{"formula": "polar orthorhombic (Pca21) Hf0.5Zr0.5O2 with Ti on 6.25% of the cation sites", "case": "(111) thin film under +3% biaxial strain, one quasirandom Hf15Zr15Ti2O64 supercell", "xc": "DFT-LDA", "remark": "not checked against measurements", "cell length a [Å]": 5.265, "cell parameter b [Å]": 5.037, "c-axis lattice constant [Å]": 5.040}
{"formula": "HfO2/SiO2 on Si0.75Ge0.25(001) strained to Si", "case": "Si atom (bonded to 2 O at 1.63 to 1.64 Å, 1 Si at 2.36 Å and 1 Ge at 2.45 Å; 4.6 Å from the defect's centre; 0.2 Å into the Si0.75Ge0.25 from the Si0.75Ge0.25/SiO2 interface at the channel's upper face) at interstitial H (charge +1; 0.9 Å into the Si0.75Ge0.25 from the Si0.75Ge0.25/SiO2 interface at the channel's upper face) in a stack", "xc": "hybrid DFT (HSE06)", "remark": "one small model of the interface; the alloy is an ordered stand-in", "IAO partial charge on Si in the ground state [e]": 1.11}
{"formula": "body-centered cubic V", "xc": "RPBE", "remark": "not checked against measurements", "Drude plasma frequency squared, (ħω_p,D)² [eV²]": 61.7}
{"formula": "GeSi3", "sg": "No. 115", "case": "W replacing Ge, ordered alloy, chemical potentials referenced to the elemental phases", "xc": "r2SCAN with HSE06 band edges", "remark": "not checked against measurements", "ΔHf (EF = E_VBM + Eg/2) [eV]": 3.50, "stable charge state q at midgap EF [e]": 0.00}